First-principles data

With CCSD(T)//ωB97X-D3(BJ), we obtain for gaseous AlH(NHtBu) (name: (tert-butylamido)hydridoaluminium) (remark: not checked against measurements) a vertical ionization energy of 7.38 eV, an adiabatic ionization energy of 6.23 eV, a vertical electron affinity of 0.68 eV, an adiabatic electron affinity of 1.09 eV and an anion vertical detachment energy of 1.39 eV.
With r²SCAN-D4/SMD//B3LYP-D4, we obtain for Si-Si scission by F⁻(aq) (Si model cluster: SiH(SiH3)(OH)-SiH3) (explicit solvation by 3 further H2O, 1 mol dm⁻³ etchant, by an associative mechanism) (remark: this method missed its lab check; in ωB97M-V/SMD it lies below a neighboring minimum, so is no barrier from that side) a Gibbs energy of the third transition state relative to the separated reactants (H transfer, 25 °C) of 39.7 kJ/mol.
With rev-vdW-DF2, we obtain for a single Al adatom on Si(111), with one CH3 on each top Si atom (adsorption only, no surface reaction) (remark: the same calculation in r2SCAN+rVV10 missed its lab check) a binding energy against the free atom (positive if bound) of 0.24 eV.
With rev-vdW-DF2//r²SCAN+rVV10, we obtain for the reaction C3H9OSi* + H* → C3H10OSi at a full inhibitor layer of hexamethyldisilazane (bound by SiMe3(NHSiMe3) + H* → SiC3H9* + SiC3H11N; 2.8 per nm²) on amorphous SiO2 with 4.1 OH per nm² (1.45 nm² cell) (remark: r2SCAN+rVV10 missed its lab check on layers' densities and losses; one patch of a glass that a learned potential made; the slab has a lower form) a reaction energy (to the adsorbed products) of 1.33 eV, a reaction energy (to the separated products) of 1.95 eV and a desorption energy of the gaseous product of 0.62 eV.
With optB88-vdW//r²SCAN+rVV10, we obtain for the reaction OH* + BuNH2 → C4H10N* + H2O (BuNH2 = butylamine) on non-crystalline HfO2 with 6.7 surface OH groups per square nanometer (in-plane cell area 1.19 nm²) (remark: r2SCAN+rVV10 missed its lab check on barriers; one patch of a glass that a learned potential made) an activation barrier (from the adsorbed state) of 1.25 eV and a transition-state energy (relative to the separated reactants) of -0.26 eV.
With DFT-PBEsol, we obtain for the band of the bend of CH bonded to two C and Ru (mixed with the C-C stretch of CH bonded to two C and Ru; the highest in wavenumber of 7 such; one mode per cell) at the reacting site after the step aniline → NHPh* + H* (aniline dissociates at a bond to H) on bare Ru(0001) (1.0 nm² cell) (remark: such values missed their lab check in r2SCAN+rVV10; the product may have lower forms) a harmonic wavenumber of 1364 cm-1.
With DFT-r2SCAN, we obtain for interstitial H at the intrinsic stacking fault on (111) in ZnS (space group F-43m) (charge +1) (remark: not checked against measurements; the reference site may not be converged) a segregation energy (on the lowest site in the fault, negative if bound, from the side of the polar fault on which the guest's energy is lower) of -0.067 eV.
Calculations on the MoO(CH3) adsorbate on Mo(110) with optB88-vdW//rev-vdW-DF2 (remark: the same calculation in rev-vdW-DF2 missed its lab check) yield a formation energy (against Mo(s), CH4(g), H2O(g) and H2(g)) of -0.66 eV.
Calculations on anatase TiO2 co-doped with 2 P on Ti and 2 N on O sites per 8 formula units (most stable of the configurations tested, unstressed, P21 space group, axes in the ideal anatase setting with a ≤ b) with PBEsol on r²SCAN+rVV10 geometries (remark: not checked against measurements) yield a mean Born effective charge of Ti along a of 6.13 e, a mean Born effective charge of Ti along b of 6.13 e, a mean Born effective charge of Ti along c of 4.64 e, a mean Born effective charge of P along a of 3.99 e, a mean Born effective charge of P along b of 3.99 e and a mean Born effective charge of P along c of 4.46 e.
Calculations on the gas-phase dissociative electron attachment e⁻ + GeMe3(NH2) → GeMe2(NH2) + CH3⁻ with ωB97M-V//ωB97X-D3(BJ) (remark: not checked against measurements) yield a thermochemical threshold energy at 0 K of 3.27 eV.
Calculations on a surface Co atom (bonded to 9 Co, and to Cl of the adsorbate; level with the adsorbate-free surface's top heavy atom; one of 6 alike) beside reacted Si(nPr)Cl3 (split into C3H7ClSi (on Co) and 2 × Cl (on Co)) on clean Co(0001) surface (at a coverage of 1.19/nm²) with PBEsol ΔSCF on r²SCAN+rVV10 geometries (remark: its lab check passed, but had no case like this; its calibration, in a metal, may not carry over; other products may be lower; about the mean of a spin-split line) yield a core-level Co 2p3/2 binding energy (from the Fermi level, calibrated to one measured line) of 778.13 eV.
With PW6B95-D3(BJ)//ωB97X-D3(BJ), we obtain for the homogeneous gas reaction of WO3 with CO yielding WO2 and CO2 by transfer of an oxygen atom (remark: the same calculation in ωB97M-V missed its lab check on activation energies; DFT didn't confirm the whole path) a transition-state enthalpy at 298 K (relative to the separated reactants, singlet path, step 1 of 2) of -72.0 kJ/mol.
With PBEsol (partly with r²SCAN force constants) + T-matrix and Boltzmann transport, we obtain for an Al(Ge) center in rutile GeO2 (space group P42/mnm, no. 136) (1×10²⁰ cm⁻³ of defects in the -1 charge state, neglecting phonon-carrier scattering) (remark: the same calculation in r2SCAN missed its lab check on dopants that give free carriers; the defect's scattering is probably a little low) a lattice thermal conductivity at 300 K (perpendicular to c) of 34.9 W/(m K) and a lattice thermal conductivity at 300 K (along c) of 55.1 W/(m K).
Calculations on Pd2In (space group Pnma, no. 62) (DFT-r2SCAN optimised structure, b0 < a0 < c0) with DFT-HSE06 yield a product ρλ of resistivity and mean free path (constant mean free path, along a) of 22.1 ×10⁻¹⁶ Ω m², a product ρλ of resistivity and mean free path (constant mean free path, along b) of 11.3 ×10⁻¹⁶ Ω m², a product ρλ of resistivity and mean free path (constant mean free path, along c) of 10.3 ×10⁻¹⁶ Ω m² and a product ρλ of resistivity and mean free path (constant mean free path, from the conductivity's mean over directions) of 13.0 ×10⁻¹⁶ Ω m².
Calculations on a substitutional chlorine impurity (Cl_O) in amorphous In-Ga-Zn-O of composition In:Ga:Zn = 3:1:1 (mean across sites, EF at CBM, reservoirs ½Cl2 and ½O2) with DD-PBE0 (remark: a learned potential made the glass; not checked against measurements; some sites trap no further electrons) yield a formation energy (charge +1) of 1.76 eV.
With DFT-r2SCAN, we obtain for zinc blende Al0.67Sc0.33N doped with 4.17% Lu on the cation sites (fully relaxed Al30Sc16Lu2N48 supercell, one special quasi-random structure) (remark: not checked against measurements) an energy relative to the wurtzite phase of 119.0 meV per formula unit.
With DFT-HSE06, we obtain for ZrO2:B (6.25 cat%) in the monoclinic P21/c phase with compensating V_O on 1.56% of sites (fully relaxed Zr30B2O63 supercell, one special quasi-random structure) (remark: not checked against measurements) a shortest edge of the pseudocubic cell of 5.149 Å, a middle edge of the pseudocubic cell of 5.166 Å and a longest edge of the pseudocubic cell of 5.338 Å.
Calculations on the reaction Cu(P(CH3)3)(acac)* + H* → Cu(P(CH3)3)* + Hacac* on Al-terminated θ-CuAl2(001) (Hacac: acetylacetone (enol), acac: acetylacetonate) with harmonic transition-state theory on r²SCAN+rVV10//rev-vdW-DF2 (remark: the same calculation in rev-vdW-DF2 missed its lab check on barriers; a bond is so stretched that an adsorbate may be little more than its pieces; the barrier may be far too high, as the path may not begin at the reactant's lowest pose; probably too high; only an estimate, as no saddle converged) yield a log10 of the forward rate constant in s⁻¹ (200 °C, per site at unit coverages) of -3.5, a log10 of the forward rate constant in s⁻¹ (300 °C, per site at unit coverages) of -0.2 and a log10 of the forward rate constant in s⁻¹ (400 °C, per site at unit coverages) of 2.1.
Calculations on the elementary step CHCHCHC* + * → CCHCHC* + H* on Rh(111) with r²SCAN+rVV10//rev-vdW-DF2 (remark: the same calculation in rev-vdW-DF2 missed its lab check; the slab's lower magnetic state isn't used) yield an activation barrier from the adsorbed reactant of 0.30 eV.
With HSE06 on r²SCAN geometries (VASP), we obtain for selenium on a phosphorus site at an antiphase domain boundary lying on (110) in GaP (space group F-43m, no. 216) (after in-plane sliding from the ideal configuration, defect charge +1, with respect to the same defect in the bulk) (remark: not checked against measurements) a site energy (1.0 Å from the fault's middle, beside 1 P and 3 Ga) of 0.523 eV and a site energy (2.9 Å from the fault's middle, beside 4 Ga) of -0.010 eV.
Calculations on an O atom (bonded to 2 In, 1 Ga and 1 Zn; 3.44 Å from the defect) at an O vacancy (charge +2; the missing O was bonded to 2 In and 1 Zn; nearest metals Zn at 2.0 Å, In at 2.4 Å, In at 2.6 Å, In at 3.1 Å and Zn at 3.1 Å) in amorphous indium gallium zinc oxide with an atomic ratio of In:Ga:Zn = 4:2:3 with DFT-r2SCAN (remark: not checked against measurements; a learned potential made the glass; without the cell's charged background, about 0.2 eV higher per unit of positive charge; with the core hole its sign may differ) yield an initial-state O 1s binding-energy shift (relative to its element's mean in the defect-free film) of 0.43 eV and an initial-state O 1s binding-energy shift (relative to the same atom without the defect) of -0.01 eV.
Calculations on yttrium–cerium co-doped tetragonal Hf0.5Zr0.5O2 (P42/nmc), on 6.25% and 3.12% of cation sites respectively, with 1.56% of O sites vacant as compensation (fully relaxed Zr15Hf14Y2CeO63 supercell, one special quasi-random structure) with DFT-r2SCAN (remark: not checked against measurements; the tetragonal cell is distorted, and is tetragonal only on average) yield a mean optical permittivity of 4.92.
With ωB97X-D3(BJ), we obtain for gaseous RhCl(CO)2⁺ (doublet, cation of: dicarbonylchlororhodium) a Rh-Cl distance of 2.200 Å, a shortest Rh-C distance (center to ligand) of 1.884 Å, a longest Rh-C distance (center to ligand) of 2.026 Å, a C-Rh-C angle of 95 degrees, a smallest C-Rh-Cl angle of 90 degrees and a largest C-Rh-Cl angle of 175 degrees.
With DFT-PBEsol, we obtain for an adsorbed tantalum cluster of 5 atoms on clean TaC(100) (lowest-energy structure found, unreacted with the surface) (remark: the same calculation in r2SCAN+rVV10 missed its lab check) a binding energy per atom against isolated adatoms (positive if bound) of 1.79 eV, an energy to detach one atom as an isolated adatom of 1.40 eV, an energy per atom relative to the bulk metal of 1.37 eV and a binding energy per atom against free atoms (positive if bound) of 7.56 eV.